First-principles data

Q: What does optB88-vdW//rev-vdW-DF2 give for splitting of chemisorbed WCl2 into adsorbed WCl and a chlorine adatom on Si-terminated WSi2(112) with the tetragonal structure (remark: the same calculation in rev-vdW-DF2 missed its lab check)?
A: The energy barrier for the surface reaction from the adsorbed initial state is 0.01 eV.

Task: estimate the r2SCAN+rVV10 result for 1H-WS2 monolayer, free-standing, with one top-side S point vacancy and one Co atom (remark: this method missed its lab check).
Answer: E_ads at the most favorable site, referenced to the isolated atom, positive for binding 3.69 eV, transition-state energy relative to the isolated atom, for passage through the sheet 0.46 eV, lowest-energy-site energy with respect to bulk cobalt 1.20 eV, saddle-point energy for Co permeation through the sheet, relative to bulk Co 5.36 eV, ΔE at the most stable site, relative to an adatom on the defect-free sheet -1.55 eV and saddle-point energy for permeation through the sheet, relative to an adatom on the pristine sheet 2.61 eV